{"compound": "Ti3Ir3GeSi2", "space_group": "P-6, hexagonal", "method": "DFT (PBE)", "electronic DOS in a window of about ±0.2 eV centered on the Fermi energy [states/eV per atom]": 0.734}